Calculated properties

## bilayer of GaSe-type GaInS2 (S-In-Ga-S from the bottom) on ZrS2 in AbC BaaB stacking, stacking listed bottom to top, anions in uppercase, layers strained to a common in-plane lattice constant
HSE06-D3(BJ) on r2SCAN+rVV10 geometries results
remark: not checked against measurements; sensitive to the layer spacing, which this method didn't relax
energy relative to AbC AccA stacking: 15.97 meV per unit cell

## antiparallel bilayer of GaSe-type AlSe on PtSe2 midway between AbC AccA and AbC BaaB stacking, stacking listed bottom to top, anions in uppercase, layers strained to a common in-plane lattice constant
r2SCAN+rVV10 results
remark: not checked against measurements
energy relative to AbC AccA stacking: 14.28 meV per unit cell
interlayer distance between facing atomic planes: 3.341 Å
electrostatic potential of the top vacuum region relative to the bottom one: 176.4 mV

## an antiparallel bilayer of GaSe-type AlS on PtS2 in AbC CbbC stacking, sites lettered from the bottom, anions in capitals, strained to a common lattice
r2SCAN+rVV10 results
remark: not checked against measurements
energy relative to AbC AccA stacking: 70.95 meV per unit cell
interlayer distance between facing atomic planes: 3.794 Å
electrostatic potential of the top vacuum region relative to the bottom one: 60.5 mV